Computed values

formula  space group  theory  remark  result
hexagonal ordered GaSe0.75S0.25  P6_3mc, #186  r²SCAN+rVV10  -  computed least direct gap slope with log volume 1.10 eV; hydrostatic bulk modulus 27.4 GPa
GeAs2Se4  R-3m  r²SCAN+rVV10  -  computed least direct gap slope with log volume 5.31 eV; hydrostatic bulk modulus 38.2 GPa
hexagonal KZnP  P6_3/mmc, #194  r2SCAN  -  computed least direct gap slope with log volume -4.02 eV; hydrostatic bulk modulus 37.2 GPa
Eu6TeO12  R-3  r2SCAN  -  computed least direct gap slope with log volume 0.07 eV; log moment slope with log volume 0.13; hydrostatic bulk modulus 139 GPa
Ca2La3Sb3O14  R-3m  r2SCAN  -  computed least direct gap slope with log volume -5.89 eV; hydrostatic bulk modulus 153 GPa
trigonal LaZrSbO6  P312, #149  r2SCAN  -  computed least direct gap slope with log volume -2.47 eV; hydrostatic bulk modulus 130 GPa
monoclinic ThCN  C2/m, #12  r2SCAN  -  computed least direct gap slope with log volume 12.4 eV; hydrostatic bulk modulus 94.2 GPa
rhombohedral Sr2CuO2Br  R-3m, #166  r2SCAN  -  computed least direct gap slope with log volume 0.11 eV; hydrostatic bulk modulus 53.2 GPa
half-Heusler ThPtSn  -  r2SCAN  -  computed least direct gap slope with log volume -4.27 eV; hydrostatic bulk modulus 117 GPa
NiAlW2O8  P1  r²SCAN+U  -  computed least direct gap slope with log volume 1.94 eV; log moment slope with log volume 0.18; hydrostatic bulk modulus 203 GPa
tetragonal Na5CuO2Te  P4/mmm, #123  r2SCAN  -  computed least direct gap slope with log volume 0.31 eV; hydrostatic bulk modulus 35.6 GPa
double perovskite Ba2NiMoO6  -  r²SCAN+U  -  computed least direct gap slope with log volume -2.31 eV; log moment slope with log volume -0.02; hydrostatic bulk modulus 144 GPa
MgAl2Te4  I-42m  r²SCAN+rVV10  -  computed least direct gap slope with log volume -1.57 eV; hydrostatic bulk modulus 33.1 GPa
monoclinic BiScO3 (bismuth scandate)  P2_1/c, #14  r2SCAN  -  computed least direct gap slope with log volume 2.16 eV; hydrostatic bulk modulus 80.2 GPa
hexagonal ordered W0.5Mo0.5Se2  P-6m2, #187  r²SCAN+rVV10  -  computed least direct gap slope with log volume -0.53 eV; hydrostatic bulk modulus 37.2 GPa
orthorhombic CaSn2S4  Pnma, #62  r²SCAN+rVV10  -  computed least direct gap slope with log volume 2.83 eV; hydrostatic bulk modulus 41.7 GPa
rhombohedral SrBi2SnS6  R3, #146  r²SCAN+rVV10  -  computed least direct gap slope with log volume -1.13 eV; hydrostatic bulk modulus 58.4 GPa
monoclinic GdPtF7  P2_1/c, #14  r2SCAN  -  computed least direct gap slope with log volume -2.18 eV; log moment slope with log volume 0.00; hydrostatic bulk modulus 50.7 GPa
monoclinic Sn(SO4)2 (tin(IV) sulfate)  P2_1/c, #14  r2SCAN  -  computed least direct gap slope with log volume -7.85 eV; hydrostatic bulk modulus 52.6 GPa
triclinic C15H13N3  P-1, #2  r²SCAN+rVV10  -  computed least direct gap slope with log volume 0.88 eV; hydrostatic bulk modulus 9.8 GPa
trigonal YMnCrO6  P-31c, #163  r²SCAN+U  -  computed least direct gap slope with log volume -0.19 eV; log moment slope with log volume 0.61; hydrostatic bulk modulus 168 GPa
triclinic BaGeB2Se6  P1, #1  r2SCAN  -  computed least direct gap slope with log volume 1.11 eV; hydrostatic bulk modulus 37.8 GPa
orthorhombic CaCN2 (calcium cyanamide)  Pnma, #62  r2SCAN  -  computed least direct gap slope with log volume 0.58 eV; hydrostatic bulk modulus 65.1 GPa
triclinic C22H24O16Sm2  P-1, #2  r²SCAN+rVV10  4f levels left out  computed least direct gap slope with log volume -0.88 eV; hydrostatic bulk modulus 28.0 GPa